Computed values

At the HSE06 hybrid DFT level, N replacing O in baddeleyite-type hafnia (threefold O site, charge +4, 1 unpaired electron, N relaxed off the site, like an interstitial beside a vacancy) shows a N–O distance (4th nearest O among the neighbors of N and of its original site) of 2.80 Å, a radial force constant for the 4th shortest N–O contact (counting O atoms neighbouring N or its unrelaxed site) of 1.2 eV/Å², a N–O distance (5th nearest O among the neighbors of N and of its original site) of 2.81 Å and a radial force constant for the 5th shortest N–O contact (counting O atoms neighbouring N or its unrelaxed site) of 0.1 eV/Å².